DFT results

When BiB3O6 (C2) is measured, the density is 4.8969 g/cm³ (single crystal). Within DFT (r2SCAN), delta-bismuth triborate is found to have a ρ of 6.34 g/cm^3, an energy relative to competing phases of -18 meV atom⁻¹ and a cohesive energy per atom of 6.10 eV per atom.